First-principles data

| Compound | Symmetry | System | Functional | Remark | Result |
|---|---|---|---|---|---|
| VAl5 | - | film, in (10-10) orientation,, film thickness ca. 13 Å, Miller–Bravais indices {11-20} in the hexagonal parent, Tl substitution at the outermost Al positions | PBEsol | - | electronic density of states near the Fermi level (within about 0.2 eV) 0.587 states/eV per atom; spin polarization P close to the Fermi level 4.57 %; largest atomic spin magnetic moment 2.240 μB |
| YNi2CuGa4 | R-3m | (11-20) surface, 10.1 Å thick film | HSE06 | - | calculated band gap 0.0 eV |
| NbWS3Se | P21/m | - | MS1 | doubtful: it includes the strain energy of another functional's geometry | E_f -0.8 eV atom⁻¹ |
| Fe5Pt3 | Cmmm | - | OFR2 | - | electronic density of states near the Fermi level (within about 0.4 eV) 0.782 states/eV per atom; spin polarization P close to the Fermi level -52.81 %; largest atomic spin magnetic moment 2.954 μB |
| GeCr2VSeS5 | P1 | - | r2SCAN | doubtful: it includes the strain energy of another functional's geometry | formation energy referenced to the R3 phases of GeCr2VSe6 and GeCr2VS6 9.718 meV per atom |
| MoCoP | Pnma | neutral Mo vacancy, 24-atom cell, from the pure elements | PBEsol | - | defect formation energy 1.3 eV |
| L21 TaNi2Ga | - | (110) surface, 10.4 Å thick film | PBEsol | - | work function φ 4.6 eV |
| CoPSe | Pbca | - | HLE16 | - | calculated Eg (direct) 0.624 eV |